Relaxed structures from a DFT study of Cl substituting for Si at the coincidence interface of B20 CoSi(001) with Ta-terminated WC-type TaN(0001)

They can include metastable forms and reference structures, such as a clean host or a free molecule. Learned potentials proposed many of the starting structures, and made any amorphous part.

A slab (ClCo80N63Si79Ta84, net moment 1.7 μB), relaxed in r2SCAN with the first 74 atoms held:
307
Lattice="8.7644 0 0 -4.3822 17.5288 0 0 0 33.45" pbc="T T F"
N 7.292 2.448 13.733
N 1.429 2.474 13.706
N 4.379 2.505 13.719
N -0.018 4.941 13.67
N 2.913 4.954 13.697
N 5.825 4.983 13.695
N -1.473 7.415 13.727
N 1.437 7.44 13.696
N 0.001 9.927 13.716
N 5.828 0.007 13.765
N 4.38 7.473 13.751
N 2.921 9.933 13.775
N 5.842 9.959 13.778
N -1.463 12.439 13.833
N 1.44 12.474 13.785
N 0.008 15.025 13.794
N -1.473 17.503 13.765
N 4.363 17.49 13.776
N 4.381 12.469 13.867
N -2.93 14.991 13.857
N 2.909 14.967 13.851
Ta 2.89 1.722 15.095
Ta 7.297 4.138 15.067
Ta 2.886 6.648 15.109
Ta -1.422 9.074 15.103
Ta 0.023 1.628 15.238
Ta 1.437 4.118 15.25
Ta 4.364 4.226 15.189
Ta 0.008 6.552 15.202
Ta 2.894 11.606 15.223
Ta -1.439 14.159 15.224
Ta -0.01 16.723 15.237
Ta 2.881 16.682 15.194
Ta 5.803 1.726 15.277
Ta 5.821 6.644 15.283
Ta 1.441 9.048 15.258
Ta 4.381 9.159 15.267
Ta 0.008 11.543 15.253
Ta 1.414 14.095 15.29
Ta 5.857 11.592 15.386
Ta 4.412 14.145 15.418
Ta -2.922 16.674 15.365
Co 3.571 2.941 17.19
Co 7.95 3.071 17.195
Co 3.635 7.631 17.232
Co -0.873 7.708 17.216
Si 7.155 0.812 17.318
Si 2.756 5.24 17.264
Si 7.116 5.425 17.272
Si 2.671 0.666 17.35
Si 2.774 9.882 17.358
Si -1.777 9.964 17.398
Co 3.743 12.031 17.443
Co -0.918 12.128 17.419
Co -0.904 16.055 17.429
Co 3.705 16.214 17.409
Si 2.769 14.113 17.507
Si 1.381 12.011 17.594
Si -1.949 14.087 17.613
Si 1.373 16.198 17.593
Si 1.377 7.549 17.685
Si 1.378 2.992 17.815
Si 5.741 3.105 17.772
Co 0.522 5.383 17.993
Co 4.878 5.384 18.036
Si 5.742 7.591 17.963
Co 0.504 9.844 18.002
Co 4.888 0.867 18.053
Co 0.491 0.895 18.177
Co 0.541 14.1 18.211
Si -3.023 16.18 18.212
Co 4.858 9.792 18.264
Si 5.747 11.91 18.281
Co 4.791 14.097 18.467
Cl 4.374 17.437 4.692
Ta 2.934 1.622 6.524
Ta 5.81 1.623 6.525
Ta -0.011 1.671 6.505
Ta 1.45 4.13 6.505
Ta 4.371 4.134 6.5
Ta 7.294 4.13 6.505
Ta -0.01 6.645 6.505
Ta 2.909 6.646 6.505
Ta 5.835 6.646 6.506
Ta 4.373 9.148 6.532
Ta -1.47 9.151 6.53
Ta 1.451 9.15 6.53
Ta -2.882 16.598 6.537
Ta 2.862 16.599 6.536
Ta -0.009 11.647 6.553
Ta 2.911 11.645 6.559
Ta 5.837 11.645 6.562
Ta -1.471 14.133 6.572
Ta 1.452 14.133 6.571
Ta 4.373 14.106 6.581
Ta -0.01 16.63 6.557
N 4.371 2.449 7.983
N 1.452 2.457 7.977
N 7.29 2.457 7.977
N -0.011 4.967 7.972
N 2.913 4.967 7.971
N 5.83 4.968 7.972
N -1.471 7.476 7.985
N 1.451 7.476 7.984
N 4.373 7.476 7.986
N -0.009 9.978 8.011
N 2.913 9.979 8.015
N 5.833 9.98 8.017
N -1.471 12.472 8.04
N 1.452 12.471 8.038
N 4.374 12.478 8.044
N -2.928 14.964 8.038
N -0.01 14.966 8.04
N 2.91 14.964 8.036
N -1.469 17.468 8.008
N 1.447 17.469 8.008
N 4.372 17.47 7.971
Ta -0.011 1.617 9.399
Ta 2.907 1.618 9.406
Ta 5.835 1.618 9.409
Ta 1.449 4.129 9.389
Ta 4.371 4.129 9.388
Ta 7.293 4.128 9.387
Ta -0.01 6.637 9.392
Ta 2.912 6.638 9.393
Ta 5.832 6.638 9.396
Ta -1.47 9.142 9.418
Ta 1.452 9.142 9.418
Ta 4.373 9.143 9.425
Ta -0.009 11.643 9.448
Ta -2.934 16.643 9.438
Ta -0.01 16.641 9.445
Ta 2.914 16.643 9.435
Ta 2.914 11.644 9.455
Ta 5.834 11.645 9.461
Ta -1.47 14.143 9.468
Ta 1.452 14.143 9.464
Ta 4.374 14.145 9.474
N 7.293 2.448 10.846
N 1.444 2.457 10.845
N 4.374 2.458 10.846
N -0.008 4.96 10.831
N 2.909 4.96 10.833
N 5.829 4.967 10.834
N -1.474 7.462 10.848
N 1.449 7.469 10.846
N 4.376 7.471 10.855
N -0.004 9.97 10.876
N 2.915 9.972 10.886
N 5.831 9.977 10.89
N -1.473 12.474 10.92
N 1.454 12.476 10.91
N 4.378 12.479 10.93
N -2.934 14.978 10.929
N -0.009 14.977 10.915
N 2.916 14.974 10.921
N -1.478 17.475 10.882
N 1.453 17.482 10.882
N 4.374 17.476 10.883
Ta -0.015 1.619 12.306
Ta 2.908 1.627 12.286
Ta 5.83 1.63 12.314
Ta 1.448 4.128 12.284
Ta 4.371 4.136 12.279
Ta 7.288 4.125 12.26
Ta -0.012 6.624 12.28
Ta 2.912 6.63 12.275
Ta 5.829 6.634 12.301
Ta -1.472 9.128 12.298
Ta 1.456 9.131 12.316
Ta 4.377 9.137 12.334
Ta -0.007 11.636 12.346
Ta 2.911 16.649 12.342
Ta -0.01 16.66 12.341
Ta 2.917 11.638 12.358
Ta 5.835 11.64 12.388
Ta -1.468 14.145 12.376
Ta 1.453 14.146 12.371
Ta 4.375 14.143 12.411
Ta -2.934 16.649 12.368
Co 2.655 4.36 19.349
Co 7.023 4.376 19.322
Si 3.549 2.198 19.437
Si 7.91 2.226 19.432
Si 3.537 6.639 19.421
Si -0.829 6.656 19.4
Co -1.707 8.824 19.435
Co 2.612 8.773 19.385
Co 2.621 17.492 19.43
Si -0.797 11.048 19.536
Co -1.688 17.503 19.517
Si 3.514 11.028 19.58
Co 2.608 13.115 19.559
Si -0.813 15.351 19.623
Si 3.489 15.408 19.641
Co -1.706 13.161 19.662
Si 0.515 4.417 20.166
Si 4.902 4.433 20.193
Si 0.511 8.824 20.216
Si 0.511 0.046 20.339
Si 4.905 0.021 20.287
Co 1.413 2.177 20.33
Co 5.781 2.161 20.308
Co 1.395 6.547 20.31
Co 5.792 6.573 20.292
Si 4.907 8.808 20.314
Co 1.399 10.92 20.436
Si 0.521 13.18 20.377
Co 5.797 10.945 20.451
Si 4.897 13.184 20.493
Co -2.973 15.337 20.509
Co 1.392 15.306 20.478
Co 3.617 3.124 21.586
Co 7.969 3.13 21.557
Si 2.72 5.241 21.631
Si 7.094 5.255 21.604
Co -0.761 7.482 21.583
Co 3.589 7.472 21.598
Si 2.708 0.877 21.706
Si 7.082 0.878 21.696
Si -1.645 9.621 21.704
Si 2.712 9.594 21.716
Co 3.563 11.849 21.727
Co -0.771 11.857 21.728
Co -0.772 16.271 21.728
Co 3.568 16.282 21.719
Si -1.659 14.019 21.82
Si 2.705 14.008 21.797
Si 1.336 3.058 22.461
Si 5.728 3.056 22.464
Co 0.462 5.302 22.485
Co 4.844 5.283 22.529
Si 1.352 7.431 22.484
Si 5.73 7.413 22.479
Co 0.457 0.924 22.569
Co 4.852 0.93 22.565
Co 0.469 9.659 22.582
Co 4.854 9.659 22.587
Si 1.345 11.802 22.581
Si 5.731 11.804 22.587
Si -3.058 16.217 22.583
Si 1.339 16.214 22.577
Co 0.479 14.057 22.664
Co 4.842 14.053 22.661
Co 7.058 4.371 23.723
Co 2.654 4.357 23.785
Co -1.726 8.724 23.804
Co 7.031 0.001 23.875
Si 3.551 2.248 23.895
Si 7.931 2.251 23.906
Si -0.839 6.566 23.932
Si 3.555 6.593 23.895
Co 2.66 8.727 23.852
Co -1.727 13.123 23.922
Co 2.644 13.125 23.917
Co -1.728 17.524 23.859
Si -0.832 10.97 23.963
Si 3.544 10.963 23.968
Si -0.848 15.376 23.976
Si 3.539 15.383 23.978
Si 0.518 0.063 24.748
Si 4.899 0.058 24.745
Co 1.413 2.209 24.707
Co 5.801 2.191 24.712
Si 0.492 4.422 24.679
Si 5.009 4.424 24.734
Co 1.422 6.557 24.713
Co 5.795 6.575 24.693
Si 0.545 8.796 24.727
Si 4.92 8.79 24.729
Co 5.8 10.939 24.764
Co 1.41 10.959 24.782
Si 0.527 13.187 24.799
Si 4.908 13.181 24.791
Co 1.411 15.342 24.79
Co -2.983 15.355 24.792
Co 3.556 3.146 25.984
Co 7.902 3.143 26.029
Co 3.565 7.483 26.016
Co -0.815 7.566 25.988
Co -0.835 11.884 26.065
Co 3.549 11.883 26.06
Co -0.844 16.289 26.051
Co 3.538 16.293 26.062
Si 2.657 0.918 26.289
Si 7.031 0.906 26.321
Si 2.703 5.27 26.29
Si 2.681 9.627 26.297
Si -1.706 9.661 26.323
Si -1.702 14.045 26.319
Si 2.676 14.041 26.337
Co 4.839 0.952 26.848
Co 0.46 5.289 26.773
Co 4.946 5.316 26.812
Si 5.753 7.511 26.83
Co 0.47 0.971 26.854
Si 1.314 3.119 26.875
Si 5.692 3.08 26.905
Si 1.316 7.507 26.891
Co 0.493 9.717 26.864
Co 4.867 9.693 26.871
Si 1.32 11.897 26.943
Si 5.685 11.873 26.941
Co 0.486 14.106 26.912
Co 4.873 14.106 26.909
Si -3.077 16.299 26.931
Si 1.295 16.292 26.939
